Formula & Space group & Functional & Result \\
\hline
manganese(II) tetrafluoroborate (Mn(BF$_4$)$_2$) & C2/m & r2SCAN+U+rVV10 & V$_{zz}$(Mn) 4.65 ×10²¹ V/m²; η$_Q$(Mn) 0.93; abs(C$_Q$) for Mn 37.1 MHz; Mn NQR frequency ν$_{NQR}$ (highest line) 9.93 MHz; V$_{zz}$(B) -0.61 ×10²¹ V/m²; η$_Q$(B) 0.18 \\
C$_{14}$H$_{24}$N$_6$O$_{12}$S$_2$Zn & P$\bar{1}$ & r2SCAN+rVV10 & V$_{zz}$(Zn) -1.01 ×10²¹ V/m²; η$_Q$(Zn) 0.71; abs(C$_Q$) for Zn 2.98 MHz; Zn NQR frequency ν$_{NQR}$ (highest line) 0.829 MHz; V$_{zz}$(S) -21.1 ×10²¹ V/m²; η$_Q$(S) 0.45 \\
LaHfBi$_3$ & Pbcm & r2SCAN+rVV10 & V$_{zz}$(La) -5.00 ×10²¹ V/m²; η$_Q$(La) 0.41; abs(C$_Q$) for La 24.9 MHz; La NQR frequency ν$_{NQR}$ (highest line) 5.24 MHz; V$_{zz}$(Hf) -18.8 ×10²¹ V/m²; η$_Q$(Hf) 0.22 \\
Cu$_2$CoTi$_3$(PO$_4$)$_6$ & P1 & r2SCAN+U & V$_{zz}$(Co) 9.49 ×10²¹ V/m²; η$_Q$(Co) 0.20; abs(C$_Q$) for Co 96.4 MHz; Co NQR frequency ν$_{NQR}$ (highest line) 20.6 MHz \\
Sc$_2$Ni$_8$P & Amm2 & r2SCAN & V$_{zz}$(Sc) 1.85 ×10²¹ V/m²; η$_Q$(Sc) 0.65; abs(C$_Q$) for Sc 9.83 MHz; Sc NQR frequency ν$_{NQR}$ (highest line) 2.01 MHz; V$_{zz}$(P) 1.59 ×10²¹ V/m²; η$_Q$(P) 0.82 \\
LaYCu & I4mm & r2SCAN & V$_{zz}$(La) -10.3 ×10²¹ V/m²; η$_Q$(La) 0.00; abs(C$_Q$) for La 51.1 MHz; La NQR frequency ν$_{NQR}$ (highest line) 10.9 MHz; V$_{zz}$(Y) 2.51 ×10²¹ V/m²; η$_Q$(Y) 0.00 \\
Ra(BF$_4$)$_2$ & C2/m & r2SCAN & V$_{zz}$(Ra) 20.7 ×10²¹ V/m²; η$_Q$(Ra) 0.61; V$_{zz}$(B) 0.191 ×10²¹ V/m²; η$_Q$(B) 0.93; abs(C$_Q$) for B 0.188 MHz; B NQR frequency ν$_{NQR}$ (highest line) 0.106 MHz \\
HfZr$_2$In & P4/mmm & r2SCAN & V$_{zz}$(Hf) -8.59 ×10²¹ V/m²; η$_Q$(Hf) 0.00; abs(C$_Q$) for Hf 700 MHz; Hf NQR frequency ν$_{NQR}$ (highest line) 150 MHz; V$_{zz}$(Zr) 1.40 ×10²¹ V/m²; η$_Q$(Zr) 0.00 \\